First-principles data

* a-HfO2 (6.7 OH/nm²), reaction O-H* + InCp → O-In* + CpH (InCp = (cyclopentadienyl)indium) at a full inhibitor layer of (dimethylamino)trimethylsilane (bound by SiMe3(NMe2) + H* → SiC3H9* + C2H7N; 2.5 per nm²), A = 1.19 nm² per cell: r2SCAN+rVV10 (remark: not checked against measurements; one patch of a glass that a learned potential made) transition-state energy (relative to the separated reactants) 0.56 eV, activation barrier (from the adsorbed state) 1.23 eV, shift of the transition-state energy by the inhibitor (inhibited less uninhibited surface, each at its best site) 0.66 eV, reaction energy (from the separated reactants to the adsorbed products) -0.38 eV, reaction energy (from the separated reactants to the separated products) 0.13 eV